Task: estimate the PW91 result for ScInAlN3 (I4mm) (+2% uniaxial strain along [110]).
Answer: calculated smallest direct gap 1.020 eV